## Na2ZnSi2O6 (Fdd2)
r²SCAN results
electron effective mass m*: 0.48 mₑ

## C18H14O3 (P-1)
r2SCAN+rVV10 results
electron effective mass m*: 2.70 mₑ